Simulation summary

crystal & space group & case & functional & remark & net magnetization [μB/atom] \\
\hline
TiAl3-type VPd3 & - & (001) in-plane biaxial strain of +2.4%, no out-of-plane cell relaxation & DFT (PBE) & - & 0.17 \\
SiZrCrN3 & P3m1 & - & HSE06 hybrid DFT & - & 0.00 \\
MnFeCo6 & P4/mmm & -0.8% biaxial strain in the (110) plane & vdW-DF-cx & doubtful & 0.83 \\
FeNi7 & Cmmm & uniaxial strain ∥ [001]: +2.4% & DFT (PBEsol) & - & 0.86 \\
CdCr2Al2O7 & C2/c & - & PBE+U & - & 0.50 \\
VSe2 & - & two-dimensional (2D) nanosheet, under an in-plane biaxial strain of +2.4% & r2SCAN meta-GGA & not the ground state; doubtful & 0.36 \\
Hf2TiCrN4 & P2/m & (100) plane strained biaxially by +0.5% & DFT (PBE) & - & 0.00 \\
ZnFeO2 & P4/mmm & - & DFT (PBEsol) & - & 1.01 \\